Computed values

* ScNiZn (Pnma): r2SCAN bulk resistivity times mean free path along the axis where the product is largest 31.6 ×10⁻¹⁶ Ω m²
* Sc$_{6}$CSe$_{3}$ (P2$_{1}$/c, #14): r2SCAN V/N 19.2 Å3/atom
* Ba$_{2}$Au$_{6}$SnSi (R$\bar{3}$m, #166): r2SCAN Ba-site V$_{zz}$ -2.47 ×10²¹ V/m², EFG asymmetry (Ba) 0.00, magnitude of the Ba quadrupole coupling constant 14.1 MHz, position of the highest-frequency peak in the barium NQR spectrum 7.04 MHz, Sn-site V$_{zz}$ 1.92 ×10²¹ V/m², EFG asymmetry (Sn) 0.00
* Ca4P2Te (Fd-3m): r2SCAN with spin–orbit coupling spin-orbit-induced spin splitting in the valence band 0.00 meV, k-linear spin-splitting coefficient of the valence band 0.00 eV Å, CB spin splitting 0.00 meV, conduction-band spin-splitting coefficient α 0.00 eV Å